Relaxed structures from a DFT study of W(CO)3 adsorbed on W(110)

They can include metastable forms and reference structures, such as a clean host or a free molecule. Learned potentials proposed many of the starting structures, and made any amorphous part.

A slab (C3O3W65), relaxed in rev-vdW-DF2 with the first 32 atoms held:
71
Lattice="10.9878 0 0 -3.6626 10.3594 0 0 0 25" pbc="T T F"
W 0 0 6
W 2.747 0 6
W 5.494 0 6
W 8.241 0 6
W -0.916 2.59 6
W 1.831 2.59 6
W 4.578 2.59 6
W 7.325 2.59 6
W -1.831 5.18 6
W 0.916 5.18 6
W 3.663 5.18 6
W 6.41 5.18 6
W -2.747 7.769 6
W 0 7.769 6
W 2.747 7.769 6
W 5.494 7.769 6
W 0.916 1.295 8.243
W 3.663 1.295 8.243
W 6.41 1.295 8.243
W 9.156 1.295 8.243
W 0 3.885 8.243
W 2.747 3.885 8.243
W 5.494 3.885 8.243
W 8.241 3.885 8.243
W -0.916 6.475 8.243
W 1.831 6.475 8.243
W 4.578 6.475 8.243
W 7.325 6.475 8.243
W -1.831 9.064 8.243
W 0.916 9.064 8.243
W 3.663 9.064 8.243
W 6.41 9.064 8.243
W 0.001 0.01 10.469
W 1.808 2.584 10.472
W 4.543 2.575 10.478
W 7.32 2.579 10.475
W 10.058 2.593 10.505
W -1.825 5.186 10.506
W 0.905 5.181 10.526
W 3.653 5.161 10.472
W 6.412 5.175 10.467
W -2.724 7.798 10.475
W 0.011 7.77 10.473
W 2.748 7.758 10.497
W 5.499 7.774 10.489
W 4.599 10.349 10.506
W -0.909 10.355 10.502
W 1.837 10.354 10.485
W 0.924 1.315 12.64
W 3.684 1.294 12.638
W 6.423 1.3 12.645
W 7.352 6.497 12.586
W -1.823 9.072 12.617
W 3.603 9.082 12.65
W 9.164 1.29 12.662
W 8.268 3.847 12.743
W 0.05 3.853 12.673
W 5.539 3.861 12.652
W 1.803 6.488 12.67
W 4.539 6.523 12.7
W 0.911 9.038 12.655
W 2.814 3.923 12.805
W 6.408 9.044 12.818
W -0.944 6.444 12.876
C 5.898 7.255 14.175
C 4.018 4.495 14.341
C 8.417 5.389 14.264
W 6.354 5.282 14.64
O -1.43 5.946 14.767
O 6.151 8.441 14.76
O 4.499 4.767 15.501
